{"compound": "W7Mo", "space_group": "No. 166", "system": "niobium incorporated on the molybdenum sublattice, substituted fraction x = 1/4", "method": "r2SCAN meta-GGA", "density of states within about 0.4 eV of the Fermi level [states/eV per atom]": 0.463}
{"compound": "Ta4Ru5Zn", "space_group": "P4/mmm", "system": "neutral Zn vacancy, 40-atom cell, from the pure elements", "method": "DFT (PBEsol)", "formation energy [eV]": 1.98}
{"compound": "TiPdAu2", "space_group": "No. 59", "method": "PBEsol+DMFT", "largest lasting moment of a d shell in the paramagnet [μB]": 0.313, "largest instantaneous moment of a d shell [μB]": 1.657, "mass enhancement of the quasiparticles": 1.266}
{"compound": "La2Ir4RhGe3", "space_group": "C222", "system": "Fe substituting for Ir (site 1 of 3), 1 in 12", "method": "r2SCAN-L", "remark": "doubtful: it includes the strain energy of another functional's geometry", "substitution energy [eV]": 1.36}